Computed values

silicon, titanium interstitial, charge +2, spin 1, about C3v symmetry, nucleus: Si with 4 Si at 2.34 to 2.47 Å and 1 Ti at 2.48 Å, 2.48 Å from the atom with the most spin, mean of 3 alike by DD-PBE0 on HSE06 geometries → spin-up minus spin-down electron count in the atom's Voronoi cell 0.030 electrons
4H-SiC [P63mc], Co on Si's site, 4H polytype, charge -1, spin 2, on the hexagonal site of Si, about Cs symmetry, nucleus: C with 3 Si at 1.84 to 1.86 Å and 1 Co at 1.98 Å, 1.98 Å from the atom with the most spin, mean of 3 alike by r²SCAN on HSE06 geometries (remark: the ground state is unsure) → spin-up minus spin-down electron count in the atom's Voronoi cell 0.201 electrons
monoclinic hafnium oxide, silicon-nitrogen pair (Si_Hf–N_i), charge 0, spin 1/2, about C1 symmetry, nucleus: Hf with 7 O at 2.03 to 2.36 Å and 1 N at 2.77 Å, 2.77 Å from the atom with the most spin by HSE06 (remark: this charge is never the stable one) → spin-up minus spin-down electron count in the atom's Voronoi cell 0.013 electrons, site-projected net spin of s character (PAW sphere) 0.001 electrons, PAW-sphere p spin population of the atom 0.001 electrons, d-orbital spin population in the atom's PAW sphere 0.011 electrons